r²SCAN+SOC gives a (101)-oriented tetragonal NaPoSe2 surface (I4_1/amd) (t_film = 10.7 Å) (remark: doubtful: it includes the strain energy of another functional's geometry) a surface energy γ of 0.26 J/m2.
HSE gives a (11-20)-oriented rhombohedral Ca2NH surface (R-3m) (t_film = 10.6 Å) a surface energy γ of 1.23 J/m2.
HSE predicts that a (010)-oriented orthorhombic Lu2S2Te surface (Immm) (t_film = 7.8 Å) has a surface energy γ of 0.42 J/m2.
r²SCAN gives the (100) surface of BaSrCa2Sb2O (I4mm) (4.8 Å film) a surface energy γ of 0.74 J/m2.